Simulation summary

We ran DFT-LDA on B4OsPu(010) (Cmmm) (14.1 Å thin film) (remark: not the ground state) and found that its surface energy per unit area is 3.14 J/m2.
When Mo2NbTa(010) (Cmm2) (9.2 Å thin film) is calculated with r²SCAN, the surface energy per unit area is 2.67 J/m2.
We ran r2SCAN+D3(BJ)-ATM on Au3SbSn2(010) (C2/c) (8.5 Å thin film) (remark: doubtful: it includes the strain energy of another functional's geometry) and found that its surface energy per unit area is 0.81 J/m2.
When Cs2Se4TlV(001) (I-42m) (11.5 Å thin film) is calculated with optPBE-vdW (remark: doubtful: it includes the strain energy of another functional's geometry), the surface energy per unit area is 0.28 J/m2.